Computed values

When NiAu4 [I4/m, #87] is calculated with EAM (force field), the G_Hill is 33.46 GPa, the E_VRH is 94.10 GPa, the C11 is 202.7 GPa, the C12 is 141.5 GPa, the C13 is 157.2 GPa and the C33 is 189.0 GPa.
We ran optPBE-vdW on a neutral Si antisite on the Sn site in ordered Sn0.25Si0.75 [Cm, #8] (40-site supercell, μ_Sn at the Sn-rich limit) (remark: doubtful: it includes the strain energy of another functional's geometry) and found that its formation energy is -0.86 eV.
When an Al substitutional on Sb (6-fold site) in Sb4Te3 [R-3m, #166] (1 in every 16 substituted) is calculated with DFT-HSE06 (remark: doubtful: it includes the strain energy of another functional's geometry), the substitution energy E_sub is -0.73 eV.
When Ag substituting for Au in MnPd9Au2 [P4/mmm] (1 in 4) is calculated with DFT-HSE06, the substitution energy E_sub is 0.03 eV.
We ran Stillinger-Weber (force field) on Cd4Zn2Se3STe2 [Cm, #8] and found that its average volume per atom is 27.2 A^3/atom.
When ordered Rb0.5K0.5C [Pnma, #62] is calculated with DFT-PBEsol (remark: doubtful), the hole effective mass (harmonic mean over directions) is 2.084 m_e.
When a neutral missing Al atom (site 2 of 2) in TiAgAl2 [I-4m2, #119] (cell size N_atoms = 36) is calculated with DFT-r2SCAN, the density of states within about 0.4 eV of the Fermi energy is 0.755 states/eV per atom.
When ScVAsPO8 [Cm, #8] is calculated with DFT-HSE06, the calculated band gap is 3.37 eV.
We ran DFT-r2SCAN on a neutral missing Mg atom (site 4 of 4) in Mg4Ni5Sn6 [Cm, #8] (45-atom supercell, elemental reference states) and found that its formation energy is 2.11 eV.
When a Na substitutional on Ca (site 1 of 3) in SrCa5O6 [C2/m, #12] (1 in every 15 substituted) is calculated with DFT-r2SCAN (remark: doubtful: the moment doesn't fit the electron count, so bands are partly filled on this k-mesh), the total magnetization of the cell is 0.782 Bohr magnetons and the largest single-site spin moment (m_max) is 0.149 Bohr magnetons.
When the (10-10) surface of Y3NiGa3Si2 [P-62m] (5.9 Å film) is calculated with PBEsol+DMFT, the largest lasting magnetic moment of any d shell in the paramagnetic regime is 0.034 Bohr magnetons, the largest instantaneous d-shell magnetic moment is 1.009 Bohr magnetons and the effective mass enhancement is 1.041.
We ran SCAN+rVV10 on a sheet of SnGeSTe [Pm] (1 layer) (remark: doubtful: it includes the strain energy of another functional's geometry) and found that its formation energy is -0.14 eV per atom.